Simulation summary

amorphous indium gallium zinc oxide with an atomic ratio of In:Ga:Zn = 3:1:2, In atom (bonded to 6 O at 2.14 to 2.27 Å), pristine, quenched model 1 | HSE06 on r2SCAN geometries (remark: such values missed their lab check, which had only other elements; a learned potential made the glass) | quadrupole coupling C_Q of ¹¹⁵In: 119 MHz
InGaZnO₄ (amorphous, low density, 5.24 g/cm³), In atom (bonded to 5 O; 3.29 Å from the defect) at an O vacancy holding one H (charge -1; as H on metal; the missing O was bonded to 1 In, 1 Ga and 1 Zn; nearest metals Ga at 1.8 Å, Zn at 2.1 Å, In at 2.3 Å, Zn at 2.9 Å and Zn at 3.2 Å) | LAK on r2SCAN geometries (remark: such values missed their lab check, which had only other elements; a learned potential made the glass; it may ionize in a larger cell; metals trap two of the electrons, and in HSE06 such forms are almost never as stable as charge +1; the sign means little, as η is near 1) | quadrupole coupling C_Q of ¹¹⁵In: 178 MHz
amorphous indium gallium zinc oxide with an atomic ratio of In:Ga:Zn = 2:2:1, In atom (bonded to 6 O; to 5 O without the defect; 3.78 Å from the defect) at interstitial H (charge +1; as a hydroxyl; nearest metals Ga at 2.4 Å, In at 2.6 Å, In at 2.7 Å, In at 3.0 Å and Ga at 3.3 Å) | HSE06 on r2SCAN geometries (remark: such values missed their lab check, which had only other elements; a learned potential made the glass; includes a lasting rearrangement of the glass) | quadrupole coupling C_Q of ¹¹⁵In: -258 MHz
amorphous In₂O₃, In atom (bonded to 6 O at 2.08 to 2.38 Å), pristine, quenched model 3 | r2SCAN with semicore states (remark: such values missed their lab check, which had only other elements; a learned potential made the glass) | quadrupole coupling C_Q of ¹¹⁵In: -136 MHz
amorphous In-Ga mixed oxide with a molar In-to-Ga ratio of 3:1, In atom (bonded to 6 O at 2.08 to 2.46 Å), pristine, quenched model 2 | HSE06 on r2SCAN geometries (remark: such values missed their lab check, which had only other elements; a learned potential made the glass) | quadrupole coupling C_Q of ¹¹⁵In: -268 MHz
amorphous indium gallium zinc oxide with an atomic ratio of In:Ga:Zn = 10:1:1, In atom (bonded to 5 O; 2.44 Å from the defect) at interstitial H (charge -1; as a hydroxyl; nearest metals In at 2.4 Å, In at 2.5 Å, In at 2.5 Å, In at 2.6 Å and In at 3.1 Å) | LAK on r2SCAN geometries (remark: such values missed their lab check, which had only other elements; a learned potential made the glass; it may ionize in a larger cell; metals trap two of the electrons, and in HSE06 such forms are almost never as stable as charge +1; includes a lasting rearrangement of the glass) | quadrupole coupling C_Q of ¹¹⁵In: 227 MHz
amorphous indium gallium zinc oxide with an atomic ratio of In:Ga:Zn = 4:2:3, In atom (bonded to 5 O and 1 H; to 5 O without the defect; 2.25 Å from the defect) at an O vacancy holding two H (charge +2; as one H on metal and a hydroxyl; the missing O was bonded to 3 In; nearest metals In at 2.1 Å, In at 2.5 Å, Zn at 2.8 Å, In at 2.9 Å and Zn at 3.4 Å) | r²SCAN (remark: such values missed their lab check, which had only other elements; a learned potential made the glass) | quadrupole coupling C_Q of ¹¹⁵In: -336 MHz | field-gradient asymmetry η: 0.33
amorphous indium gallium zinc oxide with an atomic ratio of In:Ga:Zn = 2:1:1, In atom (with a share of the trapped electrons; neighbours O at 2.08, 2.23, 2.24 and 2.28 Å; nearest metal In at 2.78 Å; 2.01 Å from the defect) at an O vacancy holding one H (charge -1; as H on metal; the missing O was bonded to 3 In and 1 Zn; nearest metals In at 2.0 Å, In at 2.1 Å, Zn at 2.3 Å, In at 2.5 Å and Zn at 3.3 Å) | HSE06 on r2SCAN geometries (remark: such values missed their lab check, which had only other elements; a learned potential made the glass; it may ionize in a larger cell; metals trap two of the electrons, and in HSE06 such forms are almost never as stable as charge +1; includes a lasting rearrangement of the glass) | quadrupole coupling C_Q of ¹¹⁵In: 236 MHz | field-gradient asymmetry η: 0.74
amorphous indium gallium zinc oxide with an atomic ratio of In:Ga:Zn = 3:1:1, In atom (bonded to 5 O; 3.93 Å from the defect) at an O vacancy (charge +2; the missing O was bonded to 3 In; nearest metals In at 2.2 Å, In at 2.2 Å, In at 2.7 Å, In at 3.4 Å and In at 3.6 Å) | HSE06 on r2SCAN geometries (remark: such values missed their lab check, which had only other elements; a learned potential made the glass; includes a lasting rearrangement of the glass) | quadrupole coupling C_Q of ¹¹⁵In: 303 MHz
amorphous indium gallium zinc oxide with an atomic ratio of In:Ga:Zn = 2:1:3, In atom (bonded to 5 O; to 6 O without the defect; 3.67 Å from the defect) at an O vacancy (charge +2; the missing O was bonded to 1 In and 2 Zn; nearest metals Zn at 2.2 Å, Zn at 2.3 Å, In at 2.4 Å, Zn at 3.1 Å and In at 3.1 Å) | LAK on r2SCAN geometries (remark: such values missed their lab check, which had only other elements; a learned potential made the glass) | quadrupole coupling C_Q of ¹¹⁵In: -165 MHz
amorphous In-Ga mixed oxide with a molar In-to-Ga ratio of 1:1, In atom (bonded to 6 O; 3.51 Å from the defect) at interstitial H (charge -1; as a hydroxyl; nearest metals Ga at 2.5 Å, In at 2.6 Å, In at 2.8 Å, In at 2.9 Å and In at 3.0 Å) | r²SCAN (remark: such values missed their lab check, which had only other elements; a learned potential made the glass; metals trap two of the electrons, and in HSE06 such forms are almost never as stable as charge +1; includes a lasting rearrangement of the glass) | quadrupole coupling C_Q of ¹¹⁵In: 160 MHz | field-gradient asymmetry η: 0.59
amorphous In-Zn mixed oxide with a molar In-to-Zn ratio of 1:1, In atom (bonded to 6 O; to 5 O without the defect; 2.61 Å from the defect) at interstitial H (charge -1; as a hydroxyl; nearest metals Zn at 2.2 Å, Zn at 2.4 Å, In at 2.6 Å, In at 2.6 Å and In at 2.7 Å) | r²SCAN (remark: such values missed their lab check, which had only other elements; a learned potential made the glass; metals trap two of the electrons, and in HSE06 such forms are almost never as stable as charge +1; includes a lasting rearrangement of the glass) | quadrupole coupling C_Q of ¹¹⁵In: -151 MHz | field-gradient asymmetry η: 0.82